DFT results

[ωB97X-D3(BJ)] gaseous GaBr2⁻, singlet, anion of: gallium dibromide: center–ligand internuclear distance R(Ga–Br) = 2.521 Å, Br–Ga–Br valence angle = 98 deg